SevenNet-0 (machine-learned potential) predicts that the barium scandium aluminum oxide Ba₆ScAl₃O₁₂ (space group No. 38) (remark: doubtful: the cell and its end members may not have kept one structure) has an enthalpy of mixing ΔH_mix from the I4/mmm end members Ba₃Al₂O₆ and Ba₃Sc₂O₆ of -0.515 meV atom⁻¹.